Simulation summary

Task: estimate the r2SCAN result for a-InGaZnO₄ with interstitial O (at a site where it rests at charge 0 as a peroxide ion, with O bonded to Zn at 2.05 Å, Ga at 2.07 Å, and O bonded to Ga at 1.95 Å, Zn at 2.10 Å, In at 2.28 Å) (remark: a learned potential made the glass; not checked against measurements, and a related check on crystals missed; a single hole may be bound too weakly; one site in one model).
Answer: (1-/0) acceptor level below the conduction band 1.07 eV, (2-/1-) double acceptor level below the conduction band 0.85 eV, (1-/0) acceptor level above the valence band 0.18 eV and (2-/1-) double acceptor level above the valence band 0.39 eV